First-principles data

Zr3W3Al2C4 in P-3m1, substitutional vanadium impurity at the Zr site (6-fold site), 1 in 12 by SG4 -> density of states within about 0.4 eV of the Fermi level 0.380 states/eV per atom